Simulation summary

SrTa2O6 (C2/m)
functional: HLE17
computed smallest direct gap: 4.325 eV
experiment: SrTa2O6 (orthorhombic, Pnma): band gap = 4.4 eV

Pd₂NiZn (Fm-3m)
functional: PBEsol+DMFT
largest lasting moment of a d shell in the paramagnet: 0.840 μB
largest instantaneous moment of a d shell: 1.026 μB